Simulation summary

Within r²SCAN+rVV10, Ta₅S₈ (0 0 1) (C2/m) (terminated by TaS over S) is found to have a surface formation energy of 1.41 J/m². Within r2SCAN, the (132) surface of Sr13Rh2 (P-1) (ending in 2 Sr over Sr9Rh2) is found to have a surface formation energy of 0.41 J/m². Within r2SCAN, CrB-type HfPt (0 2 1) (terminated by Pt over Hf) is found to have a surface formation energy of 2.14 J/m². La₃CuSnSe₇ (10-10) (P6₃) (terminated by half a plane of Cu over Se) was studied in r²SCAN+rVV10, where its surface formation energy equals 0.76 J/m². Within r2SCAN, α-Gd₂Si₂O₇ (0 1 0) (terminated by O (out of 3 O) over O, 2 O (out of 3 O) and Si) is found to have a surface formation energy of 0.91 J/m². Within r2SCAN, Ca₃Zn₃Al (0 1 0) (Cmcm) (terminated by 2 Ca over Zn) is found to have a surface formation energy of 0.72 J/m². Within r2SCAN, calcite-type InBO₃ (01-12) (terminated by half a plane of BO over O) is found to have a surface formation energy of 1.22 J/m². Within r2SCAN, the (10-1) surface of TlFe2S3 (P21/m) (ending in Tl over S) is found to have a surface formation energy of 0.10 J/m².